Simulation summary

With r2SCAN+U, we obtain for tetragonal Bi2CuO4 [P4/ncc, #130] a G of 28 GPa and a Young's modulus of 72 GPa.
Calculations on ZrCoGa2Al3 [Cmmm] with DFT (r2SCAN) yield a G of 80 GPa and a Young's modulus of 196 GPa.
Calculations on orthorhombic CsNaLu2Te4 [Cmcm, #63] with r2SCAN+rVV10 yield a G of 17 GPa and a Young's modulus of 44 GPa.
Calculations on orthorhombic Co6GaB2 [Immm, #71] with DFT (r2SCAN) yield a G of 112 GPa and a Young's modulus of 287 GPa.
Calculations on monoclinic Sr2GaV2O9 [P21/m, #11] with r2SCAN+U yield a G of 36 GPa and a Young's modulus of 92 GPa.
With DFT (r2SCAN), we obtain for trigonal Li2Zr3N4 [P3m1, #156] a G of 124 GPa and a Young's modulus of 293 GPa.
With DFT (r2SCAN), we obtain for cubic Pd4Be3Si [Im-3m, #229] a G of 51 GPa and a Young's modulus of 142 GPa.
With DFT (r2SCAN), we obtain for Sb4SiS8 [F-43m] a G of 3 GPa and a Young's modulus of 9 GPa.
Calculations on orthorhombic La2Te3 [Fddd, #70] with r2SCAN+rVV10 yield a G of 15 GPa and a Young's modulus of 39 GPa.
Calculations on AlTi2O5F [I4/m] with DFT (r2SCAN) yield a G of 63 GPa and a Young's modulus of 163 GPa.
With DFT (r2SCAN), we obtain for trigonal Al14Si3N18 [P3m1, #156] a G of 127 GPa and a Young's modulus of 315 GPa.
With DFT (r2SCAN), we obtain for cubic Sc6Al2O [Fm-3m, #225] a G of 44 GPa and a Young's modulus of 112 GPa.
With r2SCAN+rVV10, we obtain for tetragonal In4Bi3Te [P4mm, #99] a G of 16 GPa and a Young's modulus of 40 GPa.
Calculations on trigonal Ti30W7N39 [P-31m, #162] with DFT (r2SCAN) yield a G of 191 GPa and a Young's modulus of 470 GPa.
With DFT (r2SCAN), we obtain for tetragonal Ta10NbPd [P4/mmm, #123] a G of 68 GPa and a Young's modulus of 184 GPa.
With r2SCAN+U, we obtain for Ca5V3O13 [P-6] a G of 31 GPa and a Young's modulus of 82 GPa.
With DFT (r2SCAN), we obtain for cubic Hf4C3N [Pm-3m, #221] a G of 207 GPa and a Young's modulus of 489 GPa.
With DFT (r2SCAN), we obtain for cubic LaPt4In [F-43m, #216] a G of 50 GPa and a Young's modulus of 136 GPa.
With DFT (r2SCAN), we obtain for Cu5O3 [P-3m1] a G of 6 GPa and a Young's modulus of 17 GPa.
With DFT-PBEsol, we obtain for orthorhombic ScTc4Ge2 [Pnnm, #58] a G of 46 GPa and a Young's modulus of 129 GPa.
Calculations on tetragonal NdZrSb [I4/mmm, #139] with DFT (r2SCAN) yield a G of 40 GPa and a Young's modulus of 103 GPa.
Calculations on rhombohedral Mg4TeSe3 [R3m, #160] with r2SCAN+rVV10 yield a G of 16 GPa and a Young's modulus of 43 GPa.
With DFT (r2SCAN), we obtain for monoclinic TiO2 [Cm, #8] a G of 39 GPa and a Young's modulus of 97 GPa. In the lab, TiO2 (P42/mnm) shows a shear modulus of 111.5 GPa (polycrystal, 298 K, density 4250 kg/m3, read from graph). In the lab, TiO2 (rutile, P42/mnm) shows a Young's modulus of 284.2 GPa (polycrystal, 298 K).
With DFT (r2SCAN), we obtain for orthorhombic CsCuThSe2S [Cmcm, #63] a G of 21 GPa and a Young's modulus of 51 GPa.